Within r2SCAN+rVV10, a C atom (in C7H12HfN; bonded to H, 2 C and Hf; one of 5 alike) of the adsorbed product of the step O-Hf(C5H5)(NMe2)2* + H2 → O-HfH(C5H5)(NMe2)* + HNMe2 (earlier: HfCp(NMe2)3 binds at O-H and loses NMe2 as HNMe2) on α-cristobalite SiO2(101) surface with 4.9 single silanol groups per nm² (adsorbed at a surface density of 0.61 × 10¹⁴ per cm²) (remark: the product may have lower forms) is found to have an internuclear distance of the carbon-hydrogen bond of 1.08 Å, a shortest C-C bond distance of 1.41 Å, an upper end of the C–C bond-length range of 1.42 Å, an internuclear distance of the carbon-hafnium bond of 2.50 Å and a height above the topmost non-hydrogen atom of the adsorbate-free surface of 3.7 Å.